Within GLLB-SC, Li3PS4 [I-42m] (+1.5% biaxial strain in the (110) plane) (remark: doubtful) is found to have a CBM effective mass of 1.24 m_e.
vacancy-ordered double perovskite K2TiCl6 [Fm-3m] (+1.6% uniaxial strain along [110]) was studied in PBEsol (remark: doubtful), where its CBM effective mass equals 2.19 m_e.